DFT results

Hf-Ga-Pb compound Hf6GaPb [Pm-3]
functional: MACE-MPA-0 (machine-learned potential)
shear modulus (Hill average): 46.13 GPa
Young's modulus (Hill average): 117.3 GPa
elastic constant C11: 162.9 GPa
elastic constant C12: 46.55 GPa
elastic constant C44: 39.48 GPa
Poisson's ratio (Hill average): 0.271

wurtzite AlN [P63mc]
functional: PBEsol
calculated band gap: 4.28 eV
experiment: band gap = 6.23 eV (300 K)

SiGe [R-3m], -2% uniaxial strain along [11-20]
functional: PBE
energy relative to the unstrained cell: 3.997 meV/atom
uniaxial stress, positive in tension: -2.902 GPa

Ti3Co3Ge2Si [P-62m], -1% isotropic strain within the (0001) plane
functional: LDA
calculated band gap: 0.00 eV

ordered Nb0.25Ta0.75Si [Pmmm]
functional: PW91
remark: doubtful: it includes the strain energy of another functional's geometry
energy of formation: -0.23 eV per atom

Dy-Fe-Ir-Cu compound Dy2FeIr2Cu4 [R-3m]
functional: PBE
volume: 16.3 Å³ per atom

Ba2ZrSnO6 [P4/mmm]
functional: rigid-ion Morse (force field)
shear modulus (Hill average): 99.10 GPa
Young's modulus (Hill average): 248.2 GPa
elastic constant C11: 325.0 GPa
elastic constant C12: 88.80 GPa
elastic constant C13: 90.37 GPa
elastic constant C33: 315.0 GPa

beta-Si3N4, +4.5% shear deformation between [0001] and [11-20]
functional: RPBE
energy relative to the unstrained cell: 6.720 meV/atom
shear stress: 4.424 GPa